formula; case; method; remark; energy change on adsorption of the intact molecule (negative if bound) [eV]
methylated amorphous SiO2 with 2.8 Si-CH3/nm² and 1.4 OH/nm² (model of SiOCH); bis(cyclopentadienyl)dimethylhafnium adsorbed, supercell area of 1.45 nm²; optB88-vdW//r2SCAN+rVV10; "not checked against measurements; one patch of a glass that a learned potential made; the slab may have a lower form"; -0.93